DFT results

We ran transition-state theory on optB88-vdW//r²SCAN+rVV10 on HfCl4 adsorbed on a full inhibitor layer of trimethoxy(propyl)silane (bound by Si(nPr)(OMe)3 → SiC5H13O2* + CH3O*; 1.7 per nm²) on clean TiN (100) facet (1.78 nm² cell) (remark: not checked against measurements; its electronic state is in doubt; with estimated vibrations) and found that its Arrhenius Ea for molecular desorption at 250 °C is 0.54 eV, its log10 of the first-order rate constant for molecular desorption in s⁻¹ at 150 °C is 10.0, its log10 of the first-order rate constant for molecular desorption in s⁻¹ at 250 °C is 11.3 and its log10 of the first-order rate constant for molecular desorption in s⁻¹ at 350 °C is 12.1. When MoCl5 adsorbed on a full inhibitor layer of diethyl sulfide (bound by Et2S → C2H5S* + C2H5*; 2.7 per nm²) on bare tungsten(110) (1.48 nm² cell) is calculated with transition-state theory on r²SCAN+rVV10 (remark: not checked against measurements; the inhibitors move aside, over an unknown barrier; with estimated vibrations), the Arrhenius Ea for molecular desorption at 400 °C is 3.88 eV, the log10 of the desorption prefactor of the molecularly adsorbed species in s⁻¹ at 400 °C is 18.7, the log10 of the first-order rate constant for molecular desorption in s⁻¹ at 250 °C is -18.8, the log10 of the first-order rate constant for molecular desorption in s⁻¹ at 400 °C is -10.4 and the log10 of the first-order rate constant for molecular desorption in s⁻¹ at 550 °C is -5.1. When Mo(C6H6)2 adsorbed on a full inhibitor layer of acetic acid (bound by AcOH + NH2* → C2H3O2* + NH3; 4.3 per nm²), less one molecule per cell, on amorphous Si3N4 with 4.3 NH2 and 4.3 NH per nm² (1.16 nm² cell) is calculated with transition-state theory on HSE06-D3(BJ)//r²SCAN+rVV10 (remark: not checked against measurements; a structure isn't fully relaxed; one patch of a glass that a learned potential made; the slab has a lower form; with estimated vibrations), the Arrhenius Ea for molecular desorption at 250 °C is 0.74 eV, the log10 of the first-order rate constant for molecular desorption in s⁻¹ at 150 °C is 7.6, the log10 of the first-order rate constant for molecular desorption in s⁻¹ at 250 °C is 9.3 and the log10 of the first-order rate constant for molecular desorption in s⁻¹ at 350 °C is 10.4. We ran transition-state theory on r²SCAN+rVV10 on pentakis(dimethylamido)tantalum adsorbed on bare copper(111) (0.88 nm² cell) (remark: crowded by its periodic images) and found that its Arrhenius Ea for molecular desorption at 250 °C is 1.30 eV, its log10 of the desorption prefactor of the molecularly adsorbed species in s⁻¹ at 250 °C is 18.3, its log10 of the first-order rate constant for molecular desorption in s⁻¹ at 150 °C is 2.8, its log10 of the first-order rate constant for molecular desorption in s⁻¹ at 250 °C is 5.8, its log10 of the first-order rate constant for molecular desorption in s⁻¹ at 350 °C is 7.8 and its log10 of the first-order rate constant for molecular desorption in s⁻¹ at 450 °C is 9.2. We ran transition-state theory on rev-vdW-DF2//r²SCAN+rVV10 on ethanol adsorbed on bare molybdenum(110) (1.12 nm² cell) (remark: this method missed its lab check on desorption) and found that its Arrhenius Ea for molecular desorption at 250 °C is 0.83 eV, its log10 of the first-order rate constant for molecular desorption in s⁻¹ at 150 °C is 6.8, its log10 of the first-order rate constant for molecular desorption in s⁻¹ at 250 °C is 8.7, its log10 of the first-order rate constant for molecular desorption in s⁻¹ at 350 °C is 10.0 and its log10 of the first-order rate constant for molecular desorption in s⁻¹ at 450 °C is 10.8. We ran transition-state theory on rev-vdW-DF2//r²SCAN+rVV10 on HfI4 adsorbed on a full inhibitor layer of trimethoxy(propyl)silane (bound by Si(nPr)(OMe)3 → SiC6H15O3* + ½ H2; 1.9 per nm²), less one molecule per cell, on bare ruthenium(0001) (1.57 nm² cell) (remark: not checked against measurements; with estimated vibrations) and found that its Arrhenius Ea for molecular desorption at 250 °C is 4.48 eV, its log10 of the first-order rate constant for molecular desorption in s⁻¹ at 150 °C is -34.9, its log10 of the first-order rate constant for molecular desorption in s⁻¹ at 250 °C is -24.7 and its log10 of the first-order rate constant for molecular desorption in s⁻¹ at 350 °C is -17.8. We ran transition-state theory on ωB97M-V//r²SCAN+rVV10 on (cyclopentadienyl)tris(dimethylamido)hafnium adsorbed on a full inhibitor layer of trimethoxy(phenyl)silane (bound by SiPh(OMe)3 + H* → SiC8H11O2* + CH4O; 2.1 per nm²), less one molecule per cell, on amorphous SiO2 with 4.1 OH per nm² (1.45 nm² cell) (remark: not checked against measurements; one patch of a glass that a learned potential made; the reference layer relaxed to a lower form; the slab has a lower form; with estimated vibrations) and found that its Arrhenius Ea for molecular desorption at 250 °C is 1.09 eV, its log10 of the first-order rate constant for molecular desorption in s⁻¹ at 150 °C is 6.1, its log10 of the first-order rate constant for molecular desorption in s⁻¹ at 250 °C is 8.6 and its log10 of the first-order rate constant for molecular desorption in s⁻¹ at 350 °C is 10.3. When bis(cyclopentadienyl)ruthenium adsorbed on OH-terminated amorphous Al2O3 (7.2 OH nm⁻²) (1.11 nm² cell) is calculated with transition-state theory on ωB97M-V//r²SCAN+rVV10 (remark: not checked against measurements; one patch of a glass that a learned potential made; the slab has a lower form), the Arrhenius Ea for molecular desorption at 250 °C is 0.85 eV, the log10 of the first-order rate constant for molecular desorption in s⁻¹ at 150 °C is 6.3, the log10 of the first-order rate constant for molecular desorption in s⁻¹ at 250 °C is 8.2, the log10 of the first-order rate constant for molecular desorption in s⁻¹ at 350 °C is 9.5 and the log10 of the first-order rate constant for molecular desorption in s⁻¹ at 450 °C is 10.4. We ran transition-state theory on HSE06-D3(BJ)//r²SCAN+rVV10 on MoCl5 adsorbed on a full inhibitor layer of 3-hexyne (bound by hexyne + H* → C6H11*; 2.7 per nm²), less one molecule per cell, on OH-terminated amorphous TiO2 (4.1 OH nm⁻²) (1.46 nm² cell) (remark: not checked against measurements; one patch of a glass that a learned potential made; with estimated vibrations) and found that its Arrhenius Ea for molecular desorption at 400 °C is 1.43 eV, its log10 of the first-order rate constant for molecular desorption in s⁻¹ at 250 °C is 3.2, its log10 of the first-order rate constant for molecular desorption in s⁻¹ at 400 °C is 6.3 and its log10 of the first-order rate constant for molecular desorption in s⁻¹ at 550 °C is 8.3. When MoCl5 adsorbed on OH-terminated amorphous Ta2O5 (4.7 OH nm⁻²) (1.27 nm² cell) is calculated with transition-state theory on optB88-vdW//r²SCAN+rVV10 (remark: not checked against measurements; includes a surface proton's move; one patch of a glass that a learned potential made; the slab has a lower form), the Arrhenius Ea for molecular desorption at 250 °C is 2.35 eV, the log10 of the first-order rate constant for molecular desorption in s⁻¹ at 150 °C is -9.9, the log10 of the first-order rate constant for molecular desorption in s⁻¹ at 250 °C is -4.6, the log10 of the first-order rate constant for molecular desorption in s⁻¹ at 350 °C is -0.9 and the log10 of the first-order rate constant for molecular desorption in s⁻¹ at 450 °C is 1.7. We ran transition-state theory on r²SCAN+rVV10 on bis(ethylcyclopentadienyl)ruthenium adsorbed on a full inhibitor layer of (dimethylamino)trimethylsilane (bound by SiMe3(NMe2) → SiC5H14N* + ½ H2; 2.0 per nm²) on bare cobalt(0001) (1.47 nm² cell) (remark: not checked against measurements; with estimated vibrations) and found that its Arrhenius Ea for molecular desorption at 250 °C is 0.78 eV, its log10 of the desorption prefactor of the molecularly adsorbed species in s⁻¹ at 250 °C is 18.2, its log10 of the first-order rate constant for molecular desorption in s⁻¹ at 150 °C is 9.0, its log10 of the first-order rate constant for molecular desorption in s⁻¹ at 250 °C is 10.8 and its log10 of the first-order rate constant for molecular desorption in s⁻¹ at 350 °C is 11.9. When bis(cyclopentadienyl)dimethylhafnium adsorbed on amorphous WO3 slab with a surface OH density of 4.1 per nm², modeling the native oxide on tungsten (1.46 nm² cell) is calculated with transition-state theory on HSE06-D3(BJ)//r²SCAN+rVV10 (remark: not checked against measurements; one patch of a glass that a learned potential made), the Arrhenius Ea for molecular desorption at 250 °C is 0.75 eV, the log10 of the first-order rate constant for molecular desorption in s⁻¹ at 150 °C is 8.8, the log10 of the first-order rate constant for molecular desorption in s⁻¹ at 250 °C is 10.6, the log10 of the first-order rate constant for molecular desorption in s⁻¹ at 350 °C is 11.7 and the log10 of the first-order rate constant for molecular desorption in s⁻¹ at 450 °C is 12.5.